DFT results

[SevenNet-l3i5 (machine-learned potential)] LuScH₄F₂ [I4/mmm] (remark: without LO-TO splitting): top optical phonon = 2107 cm-1
[HSE06] FeIr₄Al₃ [P4/mmm] (remark: without LO-TO splitting): top optical phonon = 418 cm-1
[rVV10] C₁₀H₄Br₂N₄S₄ [P2₁/c], at 3 GPa (remark: without LO-TO splitting): top optical phonon = 3184 cm-1
[LDA] Cr₅Fe₃ [Cmmm] (remark: doubtful; without LO-TO splitting): top optical phonon = 347 cm-1
[PET-OMat-S (machine-learned potential)] Bi₄SiS₄ [Cc] (remark: without LO-TO splitting): top optical phonon = 514 cm-1
[PET-OMat-S (machine-learned potential)] MnFeCo₃Ni₃ [P4mm] (remark: without LO-TO splitting): top optical phonon = 279 cm-1
[SevenNet-0 (machine-learned potential)] Ta₂MoWCo₈ [P4̄m2] (remark: without LO-TO splitting): top optical phonon = 355 cm-1
[PBEsol] MnNi2Co3 [C2/m] (remark: without LO-TO splitting): top optical phonon = 282 cm-1
[HSE06] Rh₅Pt [Cmmm] (remark: without LO-TO splitting): top optical phonon = 240 cm-1
[PBEsol] uranium trialuminide [Pm3̄m], +2.25% uniaxial strain along [001] (remark: not the ground state; without LO-TO splitting): top optical phonon = 286 cm-1
[AM05] zinc-blende Sn₀.₅Ge₀.₅ (remark: without LO-TO splitting): top optical phonon = 228 cm-1
[PBEsol] MnFe4Co2Pt [I4/mmm] (remark: without LO-TO splitting): top optical phonon = 319 cm-1
[PBEsol] Pd₄AuCuSn₂ [Pmmm] (remark: without LO-TO splitting): top optical phonon = 201 cm-1
[PET-OMAD-S (machine-learned potential)] Zn₇Al [Fm3̄m] (remark: without LO-TO splitting): top optical phonon = 272 cm-1
[LDA] Ge5C3 [P-43m] (remark: without LO-TO splitting): top optical phonon = 618 cm-1
[MACE-MPA-0+D3(BJ) (machine-learned potential)] C₁₈H₈N₄O₂ [C2/m], at 2 GPa (remark: without LO-TO splitting): top optical phonon = 3259 cm-1